Simulation summary

When fergusonite LuTaO₄ [C2/c] is calculated with DFT-PBE, the shortest distance from Ta to another atom is 1.880 Å.